Formula; Space group; Method; Volume [Å³ per atom]
orthorhombic CaPdAl2Ge; No. 42; PET-MAD-S 1.6 (machine-learned potential); 19
tetragonal Ba3GeO; No. 140; HSE06; 31
Bi4Sb2Se9; C2/m; r2SCAN+D3(BJ); 29
rhombohedral KIrSe2; No. 166; r²SCAN; 23